Calculated properties

Calculations on AlInZnZr (space group #123) with DFT (r2SCAN) yield a formation energy from the elements of -0.4 eV/atom.